CePdBi (space group F-43m) by r²SCAN+rVV10 and HSE06 → electronic permittivity 17.0, ionic permittivity 2.36, refractive index 4.12, birefringence 0.000, reflectance below the gap 0.371, electronic polarisability 16.0 Å³ per formula unit
BaPbGeO4 (space group P212121) by r²SCAN → electronic permittivity 3.88, ionic permittivity 9.98, refractive index 1.97, birefringence 0.031, reflectance below the gap 0.107, electronic polarisability 14.3 Å³ per formula unit
SrLaMgNbO6 (space group I-4) by HSE → electronic permittivity 4.16, refractive index 2.04, birefringence 0.040, reflectance below the gap 0.117, electronic polarisability 15.4 Å³ per formula unit
Sr2Pt3O8 (space group C2/m) by r²SCAN → electronic permittivity 5.14, ionic permittivity 3.80, refractive index 2.27, birefringence 0.505, reflectance below the gap 0.150, electronic polarisability 25.5 Å³ per formula unit
Cs2Li2GeO4 (space group P-1) by HSE → electronic permittivity 2.89, refractive index 1.70, birefringence 0.026, reflectance below the gap 0.067, electronic polarisability 13.9 Å³ per formula unit
SrMo3(BO3)4 (space group P1) by HSE → electronic permittivity 4.03, refractive index 2.01, birefringence 0.091, reflectance below the gap 0.112, electronic polarisability 26.8 Å³ per formula unit
trilithium vanadate (Li3VO4) (space group Pnma) by r²SCAN → electronic permittivity 3.00, ionic permittivity 3.58, refractive index 1.73, birefringence 0.044, reflectance below the gap 0.072, electronic polarisability 8.19 Å³ per formula unit
LuVO3 perovskite by PBEsol+U → electronic permittivity 6.15, ionic permittivity 12.5, refractive index 2.48, birefringence 0.146, reflectance below the gap 0.181, electronic polarisability 8.16 Å³ per formula unit